Q: What does transition-state theory on ωB97M-V//r2SCAN+rVV10 give for bis(ethylcyclopentadienyl)ruthenium adsorbed on a full inhibitor layer of butanethiol (bound by BuSH → C4H9S* + H*; 0.7 per nm²) on dehydrated surface of amorphous SiO2 bearing strained, exposed Si centers and 1.4 free OH groups per square nanometer (1.45 nm² supercell) (remark: not checked against measurements; one patch of a glass that a learned potential made; the slab has a lower form; with estimated vibrations)?
A: The E_a(molecular desorption, 250 °C) in the Arrhenius rate law is 0.95 eV, the 150 °C rate constant for desorption as the intact molecule, as log10(k/s⁻¹) is 6.8, the 250 °C rate constant for desorption as the intact molecule, as log10(k/s⁻¹) is 9.0 and the 350 °C rate constant for desorption as the intact molecule, as log10(k/s⁻¹) is 10.5.

Task: estimate the transition-state theory on HSE06-D3(BJ)//r2SCAN+rVV10 result for tris(methylcyclopentadienyl)yttrium adsorbed on amorphous HfO2 with 6.7 OH per nm² (1.19 nm² cell) (remark: not checked against measurements; crowded by its periodic images; one patch of a glass that a learned potential made).
Answer: E_a(molecular desorption, 250 °C) in the Arrhenius rate law 1.60 eV, 150 °C rate constant for desorption as the intact molecule, as log10(k/s⁻¹) 0.6, 250 °C rate constant for desorption as the intact molecule, as log10(k/s⁻¹) 4.3, 350 °C rate constant for desorption as the intact molecule, as log10(k/s⁻¹) 6.7 and 450 °C rate constant for desorption as the intact molecule, as log10(k/s⁻¹) 8.5

Q: What does transition-state theory on r2SCAN+rVV10 give for MoCl5 adsorbed on a full inhibitor layer of imidazole (bound by imidazole → C3H3N2* + ½ H2; 6.1 per nm²), less one molecule per cell, on bare tungsten(110) (1.48 nm² supercell) (remark: not checked against measurements; each molecule is taken to wait as the bound ion; the adsorbed precursor is ionized, so this holds only at about one per cell; the inhibitors move aside, over an unknown barrier; with estimated vibrations)?
A: The E_a(molecular desorption, 400 °C) in the Arrhenius rate law is 3.98 eV, the log₁₀ of the Arrhenius prefactor for desorption of the intact molecule, in s⁻¹, at 400 °C is 16.8, the 250 °C rate constant for desorption as the intact molecule, as log10(k/s⁻¹) is -21.5, the 400 °C rate constant for desorption as the intact molecule, as log10(k/s⁻¹) is -12.9 and the 550 °C rate constant for desorption as the intact molecule, as log10(k/s⁻¹) is -7.5.